Crystal & Symmetry & Case & Theory & Result \\
\hline
CuMnO2 & P-1 & +4.5% biaxial strain in the (001) plane & MACE-MPA-0 (machine-learned potential) & strain-induced change in total energy 25.50 meV per atom; average in-plane stress (σxx + σyy)/2 (tensile > 0) 7.039 GPa \\
ordered Cd0.5Zn0.5O & P-4m2, tetragonal & +1.5% [100] uniaxial strain, lateral dimensions fixed & CHGNet 0.3.0 (machine-learned potential) & strain-induced change in total energy 1.499 meV per atom; uniaxial tensile stress (negative in compression) 2.238 GPa \\
WTiO4 & Cmmm, orthorhombic & under uniaxial strain of +2% in the [010] direction & PET-MAD-S 1.6 (machine-learned potential) & strain-induced change in total energy 5.646 meV per atom; uniaxial tensile stress (negative in compression) 8.256 GPa \\
m-zirconium dioxide & - & ε_biax = +1.6% in the (100) plane, all other strains zero & PET-MAD-S 1.6 (machine-learned potential) & strain-induced change in total energy 8.457 meV per atom; average in-plane stress (σxx + σyy)/2 (tensile > 0) 6.938 GPa \\